{"formula": "Si(100)-(2×1):F with one F on each dimer atom", "case": "etch step (*Si)SiF3 + Cl(g) → *Si• + SiClF3(g) (Cl• breaking the last Si-Si back bond; once the site has reacted with 2 F2), surface unit cell of 1.18 nm²", "xc": "transition-state theory on r2SCAN+rVV10", "remark": "this method missed its lab check on barriers; a barrierless path may exist; semilocal DFT tends to lower or remove radicals' barriers; without the halogen atom's spin-orbit coupling", "log10 of the pseudo-first-order rate constant in s⁻¹ per free site, from the gas at 1 Torr and 25 °C": 4.7, "log10 of the pseudo-first-order rate constant in s⁻¹ per free site, from the gas at 1 Torr and 250 °C": 4.5, "log10 of the pseudo-first-order rate constant in s⁻¹ per free site, from the gas at 1 Torr and 600 °C": 4.5}
{"formula": "Si0.5Ge0.5(100), with OH on each dimer's Si and H on its Ge, on alternate sides of the row", "case": "reaction O-H* + ZnEt2 → O-ZnEt* + C2H6 (first ligand exchange), 1.22 nm² cell", "xc": "transition-state theory on ωB97M-V//r2SCAN+rVV10 with a CCSD(T) cluster correction", "remark": "r2SCAN+rVV10 missed its lab check on barriers; one random arrangement of the alloy", "lg(r/s⁻¹) per free surface site, gas → TS, 1 Torr, 100 °C": -1.2, "lg(r/s⁻¹) per free surface site, gas → TS, 1 Torr, 200 °C": -1.0, "lg(r/s⁻¹) per free surface site, gas → TS, 1 Torr, 300 °C": -0.8, "lg(r/s⁻¹) per free surface site, gas → TS, 1 Torr, 400 °C": -0.7, "log10(k/s⁻¹) from the adsorbed state at 100 °C": 1.3, "log10(k/s⁻¹) from the adsorbed state at 200 °C": 3.7}
{"formula": "H-terminated Ge(100)-(2×1) (one H per dimer atom)", "case": "etch step (*Ge)2Ge(OH)2 + H2O(g) → (*Ge)Ge(OH)3 + *GeH (H2O breaking the Ge-Ge back bond; once the site has reacted with 1 H2O), 1.28 nm² supercell", "xc": "transition-state theory on HSE06-D3(BJ)//r2SCAN+rVV10 with a ωB97M-V cluster correction", "remark": "r2SCAN+rVV10 missed its lab check on barriers", "common logarithm of the rate in s⁻¹ per empty site for crossing the barrier from the gas at 1 Torr and 25 °C": -17.4, "common logarithm of the rate in s⁻¹ per empty site for crossing the barrier from the gas at 1 Torr and 250 °C": -8.7, "common logarithm of the rate in s⁻¹ per empty site for crossing the barrier from the gas at 1 Torr and 600 °C": -4.0, "log10(k/s⁻¹) for barrier crossing from the adsorbed state at 25 °C": -13.5, "log10(k/s⁻¹) for barrier crossing from the adsorbed state at 250 °C": -2.1, "log10(k/s⁻¹) for barrier crossing from the adsorbed state at 600 °C": 4.0}
{"formula": "am-SiO2 with 4.1 F per nm² of surface", "case": "etch step (*O)2SiF2 + Cl(g) → (*O)SiClF2 + *O• (Cl• breaking the Si-O back bond, from the Si side), starting geometry around one Si atom: Si-F bonds of 1.56 and 1.58 Å, Si-O bonds of 1.60 and 1.61 Å, in a cell of 1.45 nm²", "xc": "transition-state theory on r2SCAN+rVV10", "remark": "this method missed its lab check on barriers; a lower path may exist; one patch of a glass that a learned potential made; one site of one small amorphous model; semilocal DFT tends to lower or remove radicals' barriers; the surface is metastable, as it has a lower form; without the halogen atom's spin-orbit coupling", "log10 of the pseudo-first-order rate constant in s⁻¹ per free site, from the gas at 1 Torr and 25 °C": -18.8, "log10 of the pseudo-first-order rate constant in s⁻¹ per free site, from the gas at 1 Torr and 250 °C": -8.8, "log10 of the pseudo-first-order rate constant in s⁻¹ per free site, from the gas at 1 Torr and 600 °C": -3.4}
{"formula": "InN(0001) surface with spectator H adatoms away from the reaction site", "case": "reaction GaCl(g) + NH2* → NH(GaHCl)* (insertion in a surface bond) at a surface In atom, θ_H = 0.75 ML, neighbouring In site occupied by H, cell area 1.30 nm²", "xc": "transition-state theory on HSE06-D3(BJ)//r2SCAN+rVV10", "remark": "not checked against measurements; other bonds change too; the surface rearranged as it relaxed", "lg(r/s⁻¹) per free surface site, gas → TS, 1 Torr, 400 °C": -5.0, "lg(r/s⁻¹) per free surface site, gas → TS, 1 Torr, 550 °C": -3.6, "lg(r/s⁻¹) per free surface site, gas → TS, 1 Torr, 700 °C": -2.6}
{"formula": "otherwise bare β2(2×4)-reconstructed InAs(001) surface", "case": "reaction AsH3(g) + CH3* → AsH2* + CH4(g) (exchange with a surface group; the molecule's H atom bonds to the surface group's C atom, and the rest of the molecule stays on the surface) at a surface In atom at the trench's edge, with an H-terminated As neighbour, 2.96 nm² supercell", "xc": "transition-state theory on rev-vdW-DF2//r2SCAN+rVV10", "remark": "not checked against measurements", "lg(r/s⁻¹) per free surface site, gas → TS, 1 Torr, 400 °C": -2.6, "lg(r/s⁻¹) per free surface site, gas → TS, 1 Torr, 550 °C": -1.8, "lg(r/s⁻¹) per free surface site, gas → TS, 1 Torr, 700 °C": -1.1, "log10(k/s⁻¹) from the adsorbed state at 400 °C": 4.9, "log10(k/s⁻¹) from the adsorbed state at 550 °C": 6.1, "log10(k/s⁻¹) from the adsorbed state at 700 °C": 7.0}
{"formula": "β-ZrF4(-111)", "case": "ligand transfer F* + SnCl4 → Cl* + SnFCl3, which hands Cl to a top Zr atom (originally bonded to 6 F), 1.80 nm² cell", "xc": "transition-state theory on rev-vdW-DF2//r2SCAN+rVV10", "remark": "r2SCAN+rVV10 missed its lab check on barriers; a lower path may exist; the products lie above the transition state; the saddle may be that of another motion", "log10 of the pseudo-first-order rate constant in s⁻¹ per free site, from the gas at 1 Torr and 150 °C": -4.5, "log10 of the pseudo-first-order rate constant in s⁻¹ per free site, from the gas at 1 Torr and 250 °C": -3.6, "log10 of the pseudo-first-order rate constant in s⁻¹ per free site, from the gas at 1 Torr and 350 °C": -2.9, "log10(k/s⁻¹) from the adsorbed state at 150 °C": 2.7, "log10(k/s⁻¹) from the adsorbed state at 250 °C": 4.4, "log10(k/s⁻¹) from the adsorbed state at 350 °C": 5.5}
{"formula": "otherwise H-terminated 4H-SiC(000-1) with bilayer steps", "case": "reaction H(g) + F* → HF(g) (abstraction by a radical) at a surface Si atom at a step's edge, with an H-terminated Si neighbour, 2.62 nm² supercell", "xc": "transition-state theory on HSE06-D3(BJ)//r2SCAN+rVV10", "remark": "r2SCAN+rVV10 missed its lab check on barriers", "lg(r/s⁻¹) per free surface site, gas → TS, 1 Torr, 1100 °C": 0.2, "lg(r/s⁻¹) per free surface site, gas → TS, 1 Torr, 1350 °C": 1.1, "lg(r/s⁻¹) per free surface site, gas → TS, 1 Torr, 1600 °C": 1.8}
{"formula": "H-terminated diamond(111)", "case": "reaction SiH3(g) + H* → SiH4(g) (abstraction by a radical) at a surface C atom, surface cell area 0.88 nm²", "xc": "transition-state theory on HSE06-D3(BJ)//r2SCAN+rVV10", "remark": "r2SCAN+rVV10 missed its lab check on barriers", "lg(r/s⁻¹) per free surface site, gas → TS, 1 Torr, 700 °C": 2.5, "lg(r/s⁻¹) per free surface site, gas → TS, 1 Torr, 900 °C": 2.9, "lg(r/s⁻¹) per free surface site, gas → TS, 1 Torr, 1100 °C": 3.3}
{"formula": "otherwise clean GaN(10-10) surface", "case": "reaction NH3(g) + CH3* → NH2* + CH4(g) (exchange with a surface group; the molecule's H atom bonds to the surface group's C atom, and the rest of the molecule stays on the surface) at a surface B atom next to N, with an H-terminated N neighbour, 1.32 nm² supercell", "xc": "transition-state theory on r2SCAN+rVV10", "remark": "not checked against measurements", "lg(r/s⁻¹) per free surface site, gas → TS, 1 Torr, 700 °C": 1.4, "lg(r/s⁻¹) per free surface site, gas → TS, 1 Torr, 900 °C": 1.7, "lg(r/s⁻¹) per free surface site, gas → TS, 1 Torr, 1100 °C": 1.9, "log10(k/s⁻¹) from the adsorbed state at 700 °C": 4.4, "log10(k/s⁻¹) from the adsorbed state at 900 °C": 6.0, "log10(k/s⁻¹) from the adsorbed state at 1100 °C": 7.1}
{"formula": "clean Ir(111)", "case": "etch step CH3Cl(g) → CH3 (on 1 Ir) + Cl (on 3 Ir) (CH3Cl breaking its C-Cl bond), surface unit cell of 1.02 nm²", "xc": "transition-state theory on r2SCAN+rVV10", "remark": "not checked against measurements; a lower path may exist", "log10 of the pseudo-first-order rate constant in s⁻¹ per free site, from the gas at 1 Torr and 250 °C": -2.9, "log10 of the pseudo-first-order rate constant in s⁻¹ per free site, from the gas at 1 Torr and 600 °C": -0.4, "log10(k/s⁻¹) from the adsorbed state at 25 °C": -7.0, "log10(k/s⁻¹) from the adsorbed state at 250 °C": 1.6, "log10(k/s⁻¹) from the adsorbed state at 600 °C": 6.3}
{"formula": "otherwise clean AlN(10-10) surface", "case": "reaction Ga(CH3)3(g) + NH2* → NH(Ga(CH3)2)* + CH4(g) (exchange with a surface group; the two bonds swap partners) at a surface Al atom, with an H-terminated N neighbour, 1.23 nm² supercell", "xc": "transition-state theory on ωB97M-V//r2SCAN+rVV10", "remark": "not checked against measurements; other bonds change too; the reference surface relaxed to a lower form; the surface rearranged as it relaxed", "lg(r/s⁻¹) per free surface site, gas → TS, 1 Torr, 1100 °C": 3.6, "lg(r/s⁻¹) per free surface site, gas → TS, 1 Torr, 1350 °C": 3.1, "lg(r/s⁻¹) per free surface site, gas → TS, 1 Torr, 1600 °C": 2.7}
{"formula": "bare GaAs(111)B-(2×2)", "case": "reaction GaCl3(g) → GaCl2* + Cl* (dissociative adsorption) at two atoms of one trimer (bare As and bare As), surface cell area 1.66 nm²", "xc": "transition-state theory on HSE06-D3(BJ)//r2SCAN+rVV10", "remark": "r2SCAN+rVV10 missed its lab check on barriers", "lg(r/s⁻¹) per free surface site, gas → TS, 1 Torr, 400 °C": -0.3, "lg(r/s⁻¹) per free surface site, gas → TS, 1 Torr, 550 °C": 0.2, "lg(r/s⁻¹) per free surface site, gas → TS, 1 Torr, 700 °C": 0.5, "log10(k/s⁻¹) from the adsorbed state at 400 °C": 3.0, "log10(k/s⁻¹) from the adsorbed state at 550 °C": 4.8, "log10(k/s⁻¹) from the adsorbed state at 700 °C": 6.1}
{"formula": "amorphous Si2N2O terminated with 1.7 NH2, 3.4 OH and 3.4 NH groups per nm²", "case": "etch step (*N)(*O)2Si(NH2) + HF(g) → (*N)(*O)SiF(NH2) + *OH (HF breaking the Si-O back bond, with a neighbouring group of the surface as the proton's relay), at the Si atom initially bonded to two O (1.63, 1.64 Å) and two N (1.71, 1.72 Å), 1.63 Å bond cleaved, 1.18 nm² surface cell", "xc": "transition-state theory on rev-vdW-DF2//r2SCAN+rVV10", "remark": "r2SCAN+rVV10 missed its lab check on barriers; its edge-sharing tetrahedra may be unusually reactive; one patch of a glass that a learned potential made; one site of one small amorphous model; the surface is metastable, as it has a lower form", "common logarithm of the rate in s⁻¹ per empty site for crossing the barrier from the gas at 1 Torr and 250 °C": -5.5, "common logarithm of the rate in s⁻¹ per empty site for crossing the barrier from the gas at 1 Torr and 600 °C": -2.4, "log10(k/s⁻¹) for barrier crossing from the adsorbed state at 25 °C": -15.4, "log10(k/s⁻¹) for barrier crossing from the adsorbed state at 250 °C": -3.1, "log10(k/s⁻¹) for barrier crossing from the adsorbed state at 600 °C": 3.5}
{"formula": "amorphous Si3N4 terminated with 4.3 F atoms and 4.3 NH groups per nm²", "case": "etch step (*N)2(*NH)SiF + H2O(g) → (*N)2SiF(OH)···*NH2 (H2O adding across the Si-N back bond (to *NH)), Si site, starting neighbours F 1.59 Å, N 1.69 Å, N 1.80 Å, N 1.84 Å, 1.16 nm² surface cell", "xc": "transition-state theory on RPBE//r2SCAN+rVV10", "remark": "r2SCAN+rVV10 missed its lab check on barriers; its edge-sharing tetrahedra may be unusually reactive; one patch of a glass that a learned potential made; one site of one small amorphous model; the surface is metastable, as it has a lower form", "common logarithm of the rate in s⁻¹ per empty site for crossing the barrier from the gas at 1 Torr and 25 °C": -29.1, "common logarithm of the rate in s⁻¹ per empty site for crossing the barrier from the gas at 1 Torr and 250 °C": -15.9, "common logarithm of the rate in s⁻¹ per empty site for crossing the barrier from the gas at 1 Torr and 600 °C": -8.8, "log10(k/s⁻¹) for barrier crossing from the adsorbed state at 25 °C": -20.8}
{"formula": "β-phase Ga2O3(010) surface after hydroxylation, with areal densities of 5.8 nm⁻² for terminal OH and 5.8 nm⁻² for bridging OH", "case": "reaction O-InMe(dmp)* + H2O → O-In(OH)(dmp)* + CH4 (co-reactant's ligand exchange; following O-H* + InMe2(dmp) → O-InMe(dmp)* + CH4; the grafted In is bonded to two OH of the surface; dmp = 3-dimethylaminopropyl), surface cell area 1.37 nm²", "xc": "transition-state theory on r2SCAN+rVV10", "remark": "this method missed its lab check on barriers; a higher saddle may lie on the way; the barrier may be largely the molecule's release from another site", "lg(r/s⁻¹) per free surface site, gas → TS, 1 Torr, 200 °C": -3.3, "lg(r/s⁻¹) per free surface site, gas → TS, 1 Torr, 300 °C": -2.5, "lg(r/s⁻¹) per free surface site, gas → TS, 1 Torr, 400 °C": -2.0, "log10(k/s⁻¹) from the adsorbed state at 100 °C": -4.5, "log10(k/s⁻¹) from the adsorbed state at 200 °C": -1.0, "log10(k/s⁻¹) from the adsorbed state at 300 °C": 1.2}